Calculated properties

Formula  Symmetry  System  Functional  Result
Fe3Cu4  R3  -  MACE-MPA-0 (machine-learned potential)  elastic constant C44 39.88 GPa; ν (Hill average) 0.343; isotropic aggregate VP 4.868 km s⁻¹; transverse elastic wave velocity in the polycrystal 2.381 km s⁻¹; elastic Debye temperature θD 348.0 K
barium lanthanum lutetium oxide (Ba3La3LuO9)  #146  -  SevenNet-l3i5 (machine-learned potential)  elastic constant C44 25.65 GPa; ν (Hill average) 0.326; isotropic aggregate VP 4.697 km s⁻¹; transverse elastic wave velocity in the polycrystal 2.387 km s⁻¹; elastic Debye temperature θD 297.1 K
intermetallic Co2Pt2Ni3  #160  -  EAM (force field)  elastic constant C44 56.16 GPa; ν (Hill average) 0.356; isotropic aggregate VP 4.438 km s⁻¹; transverse elastic wave velocity in the polycrystal 2.098 km s⁻¹; elastic Debye temperature θD 306.5 K
palladium silicide (Pd2Si3)  #194  on the lattice of Pd2Ge3  PET-OMAD-S (machine-learned potential)  elastic constant C44 23.06 GPa; ν (Hill average) 0.356; isotropic aggregate VP 4.710 km s⁻¹; transverse elastic wave velocity in the polycrystal 2.229 km s⁻¹; elastic Debye temperature θD 289.2 K
ScPbIO6  #149  on the lattice of GaPbIO6  MACE-MPA-0 (machine-learned potential)  elastic constant C44 41.35 GPa; ν (Hill average) 0.341; isotropic aggregate VP 5.202 km s⁻¹; transverse elastic wave velocity in the polycrystal 2.557 km s⁻¹; elastic Debye temperature θD 349.9 K
Ga4AlBAs6  P3m1  -  GGA-PBEsol  elastic constant C44 40.68 GPa; ν (Hill average) 0.252; Vickers hardness predicted by an empirical model 6.759 GPa; isotropic aggregate VP 5.198 km s⁻¹; transverse elastic wave velocity in the polycrystal 2.994 km s⁻¹; elastic Debye temperature θD 357.4 K
intermetallic CoAu2Ni2  #107  -  EAM (force field)  elastic constant C44 74.68 GPa; ν (Hill average) 0.386; isotropic aggregate VP 3.723 km s⁻¹; transverse elastic wave velocity in the polycrystal 1.603 km s⁻¹; elastic Debye temperature θD 226.8 K
calcium aluminum arsenide (CaAl2As2)  #194  on the lattice of CaTl2As2  PET-OMat-S (machine-learned potential)  elastic constant C44 20.02 GPa; ν (Hill average) 0.074; isotropic aggregate VP 4.268 km s⁻¹; transverse elastic wave velocity in the polycrystal 2.894 km s⁻¹; elastic Debye temperature θD 304.1 K
TiFePd2  I4/mmm  -  EAM (force field)  elastic constant C44 67.92 GPa; ν (Hill average) 0.375; isotropic aggregate VP 4.862 km s⁻¹; transverse elastic wave velocity in the polycrystal 2.175 km s⁻¹; elastic Debye temperature θD 297.4 K
Sc2AlCo3  R-3m  -  SevenNet-l3i5 (machine-learned potential)  elastic constant C44 29.03 GPa; ν (Hill average) 0.368; isotropic aggregate VP 5.577 km s⁻¹; transverse elastic wave velocity in the polycrystal 2.549 km s⁻¹; elastic Debye temperature θD 352.1 K
Mn2IrRu2PtAl2  #115  on the lattice of Mn2IrCo2PtAl2  SevenNet-0 (machine-learned potential)  elastic constant C44 76.71 GPa; ν (Hill average) 0.417; isotropic aggregate VP 5.427 km s⁻¹; transverse elastic wave velocity in the polycrystal 2.045 km s⁻¹; elastic Debye temperature θD 291.9 K
Sr2CuO2ClI  #107  -  PET-OMat-S (machine-learned potential)  elastic constant C44 10.93 GPa; ν (Hill average) 0.255; isotropic aggregate VP 3.597 km s⁻¹; transverse elastic wave velocity in the polycrystal 2.062 km s⁻¹; elastic Debye temperature θD 245.5 K